Simulation summary

PET-MAD-S 1.6 (machine-learned potential) gives rhombohedral Sb₃Ga₂P₄As [R3m] (remark: without LO-TO splitting) a highest Γ-point phonon frequency of 410 cm^-1. PBE+D3(BJ) gives AlCl3 [C2/m] (+0.75% biaxial strain in the (001) plane) (remark: without LO-TO splitting) a highest Γ-point phonon frequency of 436 cm^-1. PBEsol gives monoclinic ScYTa₂O₈ [C2] (remark: without LO-TO splitting) a highest Γ-point phonon frequency of 804 cm^-1. r2SCAN+rVV10 predicts that tetragonal HfSiSe [P4/nmm] (remark: without LO-TO splitting) has a highest Γ-point phonon frequency of 342 cm^-1. PBEsol predicts that LuCuNBr [P3m1] (remark: without LO-TO splitting) has a highest Γ-point phonon frequency of 615 cm^-1. MACE-MPA-0 (machine-learned potential) gives trigonal RuPdTiSi₆ [P3m1] (remark: without LO-TO splitting) a highest Γ-point phonon frequency of 349 cm^-1. PBE+D3(BJ) predicts that CaMg2Bi2 [P-3m1] (-0.5% biaxial strain in the (0001) plane) (remark: without LO-TO splitting) has a highest Γ-point phonon frequency of 247 cm^-1. SevenNet-0 (machine-learned potential) predicts that tetragonal MgNb₂Se₆ [P4₂/mnm] (remark: without LO-TO splitting) has a highest Γ-point phonon frequency of 246 cm^-1.